Compound, Case, Method, Remark, Result
gallium nitride, N-site Se, r²SCAN with HSE06 band edges + a hydrogenic model with r²SCAN's band mass, the host's gap may be too narrow; this method missed its lab check, trap level Et − Ev (0/+1) 3.19 eV; trap depth Ec − Et (0/+1) 0.03 eV
amorphous-phase HfO2, "one Ar atom, at the migration bottleneck of one glass model, inside a ring with 5 Hf and 5 O members, centred 1.35 Å from the nearest atom before gas insertion, tightest contact 2.39 Å from guest Ar to host O", PBE0-D3(BJ) on r²SCAN+rVV10 geometries, not checked against measurements; a learned potential made the glass; bonds of the glass change; a lower path may be missing, "activation energy for permeation, from the gas phase to the top of the easiest path through the glass 6.90 eV; activation energy for diffusion, from the most stable site to the top of the easiest path through the glass 5.21 eV"
polar orthorhombic (Pca21) HfO2 with Sr on 3.12% of the cation sites and compensating vacancies on 1.56% of the O sites, "clamped to the polar phase's (001) plane at +1% biaxial strain, in its own lowest orientation, one quasi-random Hf31SrO63 cell", r²SCAN+rVV10, -, effective coordination number of Sr 6.2; mean bond length around Sr 2.440 Å; effective coordination number of Hf 6.6; mean bond length around Hf 2.131 Å; effective coordination number of O 3.3; mean bond length around O 2.132 Å
SiPh(OMe)3 adsorbed on β-Si3N4(0001) with 6.0 NH2 and 6.0 NH per nm², "coverage 0.67 per nm², intact", rev-vdW-DF2//r²SCAN+rVV10, not checked against measurements, adsorption energy (negative if bound) -0.69 eV
Si(001)-(2×1) surface terminated with hydrogen except at the reaction site, "band of the umbrella of SiH3 bonded to Si (mixed with the umbrella of SiH3 bonded to Ge; one mode per cell) at the reacting site after the step Si2H6(g) → SiH3* + SiH3* (at the two atoms of one dimer (bare Si and bare Ge)), cell area 2.4 nm²", GGA-PBEsol, "not checked against measurements; the product may have lower forms; rough, from few k-points", IR band intensity per simulation cell (sum over both field directions parallel to the surface) 33 km/mol
aqueous cleavage of the Ge-Si bond of Ge(OSiH3)2(SiH3)-SiH3 (a cluster model of SiGe under its native oxide) by water, "direct mechanism in pure water, no adduct, 3 extra explicit H2O", ωB97M-V/SMD//B3LYP-D4, "this method missed its lab check; in ωB97M-V/SMD it lies below a neighboring minimum, so is no barrier from that side", Gibbs free energy of TS2 (2 H transfers) relative to the separated reactants at 25 °C 152.7 kJ mol⁻¹
shorted FeCAP made of (001)-oriented Pca21 HfO2 and Ag(111) electrodes, "8 cation layers thick, fcc Ag strained to match the film, abrupt interfaces, single domain, polarization referenced to cubic fluorite", r²SCAN+rVV10, not checked against measurements, "P⊥ (E = 0, mid-film structure, vs. cubic fluorite) 54.2 μC/cm²; mid-film electric displacement 53.3 μC/cm²; through-thickness strain in the middle of the film relative to bulk strained to the same in-plane lattice -0.1 %; average out-of-plane polar cation–anion displacement in the bulk 0.29 Å"
cassiterite (tin dioxide), "Sn vacancy, most stable configuration of each charge state", DD-r²SCAN, the same atoms are lower as another defect; a doubtful state; the spin is unsure; not checked against measurements, "P_min (q = 0), lowest principal value of the elastic dipole tensor Pij (P > 0 for expansion) -6.5 eV; intermediate eigenvalue of the elastic dipole tensor in charge state 0 (positive for lattice expansion) 5.4 eV; largest eigenvalue of the defect force-dipole tensor at charge 0 (positive when the defect expands the lattice) 19.9 eV"
Cr single atom + V_Se(top) in free-standing InSe monolayer, -, r²SCAN+rVV10, "not checked against measurements; a trap on the path costs more to leave; from below, a trap on the path costs more to leave", "through-sheet diffusion barrier from above, starting at the landing site 0.78 eV; crossing barrier from the lower face to the upper face, with the landed adatom as initial state 0.27 eV"
AlH3/Mo(110), -, r²SCAN+rVV10//rev-vdW-DF2, "the same calculation in rev-vdW-DF2 missed its lab check; some starts fell apart, so it may be short-lived", adsorption energy E_ads (negative = bound) -3.54 eV; E_f relative to Al(s) and H2(g) -1.99 eV
the gas-phase dissociative ionization e⁻ + GeMe2Cl → GeMeCl + CH3⁺ + 2 e⁻, -, ωB97M-V//ωB97X-D3(BJ), not checked against measurements, thermochemical threshold at 0 K 11.40 eV
bare W(110) slab, "reaction [C7H7N]H* + Hf(NMe2)4 → [C7H7N]Hf(NMe2)3* + HNMe2 (Hf(NMe2)4 = tetrakis(dimethylamido)hafnium) at a full inhibitor layer of p-toluidine (bound by toluidine → C7H8N* + ½ H2; 2.0 per nm²), surface cell area 1.48 nm², p = 10 Pa", transition-state theory on optB88-vdW//r²SCAN+rVV10, not checked against measurements; with estimated vibrations, "log10 of the net rate per site in s⁻¹ at 150 °C, ignoring competing reactions -0.8; log10 of the net rate per site in s⁻¹ at 250 °C, ignoring competing reactions -1.9; log10 of the net rate per site in s⁻¹ at 350 °C, ignoring competing reactions -2.7"
"InGaZnO4 (amorphous, low density, 4.75 g/cm³)", "O atom (bonded to 2 In and 1 Ga; 2.82 Å from the defect) at an O vacancy (charge 0; the missing O was bonded to 2 In and 1 Ga; nearest metals Ga at 1.4 Å, In at 1.7 Å, In at 2.3 Å, Ga at 3.3 Å and Zn at 3.8 Å)", HSE06 on r²SCAN geometries, such values missed their lab check; a learned potential made the glass, ¹⁷O quadrupole coupling C_Q (eQV_zz/h) 5.48 MHz
gas-phase reaction CH3CH2SH + Si(O)(OSiH3)3 → CH3CHSH + Si(OH)(OSiH3)3, "second reactant: a molecular model of a non-bridging oxygen, which is an Si-O radical; surface modeled: silica", collision theory for hard spheres 5 Å across, "not checked against measurements; no saddle was found, and the real rate may be far lower; a second search found a slower path, over a saddle", decadic logarithm of an upper limit on the reaction rate constant in cm³ per molecule per second at 100 °C in the high-pressure limit -9.5; decadic logarithm of an upper limit on the reaction rate constant in cm³ per molecule per second at 200 °C in the high-pressure limit -9.4; decadic logarithm of an upper limit on the reaction rate constant in cm³ per molecule per second at 300 °C in the high-pressure limit -9.4; decadic logarithm of an upper limit on the reaction rate constant in cm³ per molecule per second at 400 °C in the high-pressure limit -9.4
non-crystalline SiO2 with an areal fluorine density of 4.1 atoms nm⁻², "(dimethylamino)trimethylsilane adsorbed, surface cell area 1.45 nm², p = 10 Pa", transition-state theory on optB88-vdW//r²SCAN+rVV10, not checked against measurements; one patch of a glass that a learned potential made; the slab has a lower form, "log₁₀ of the equilibrium fractional surface coverage of the undissociated molecule at 250 °C, reactions excluded -6.1"
gaseous AlH(iBu), name: hydrido(isobutyl)aluminium, binary-encounter-Bethe (BEB) theory on Hartree-Fock orbitals with an ωB97M-V threshold, not checked against measurements, total electron impact ionisation cross-section at 50 eV 14.3 Å²; total electron impact ionisation cross-section at 70 eV 14.7 Å²; total electron impact ionisation cross-section at 100 eV 14.0 Å²; total electron impact ionisation cross-section at 200 eV 10.7 Å²; total electron impact ionisation cross-section at 500 eV 6.12 Å²; total electron impact ionisation cross-section at 1000 eV 3.67 Å²